Calculated properties

crystal & space group & theory & density [g/cm3] & energy relative to competing phases [meV atom⁻¹] & cohesive energy of the solid [eV atom⁻¹] & N(E$_{F}$) [per eV per atom] \\
\hline
orthorhombic Ca$_{2}$AgGa & Amm2 & r2SCAN & 4.06 & 46 & 2.84 & 0.83 \\